DFT results

Compound & System & Method & Remark & μ_V (Hirshfeld) [μ_B] & net spin moment [μ_B] \\
\hline
one V atom on free-standing monolayer 1H-MoSe2 with a vacancy of one Mo and all its six Se neighbours & at the transition state for passing through & r2SCAN+rVV10 & the spin state depends on the k-mesh; the top is a crossing of two electronic states & 2.38 & 5 \\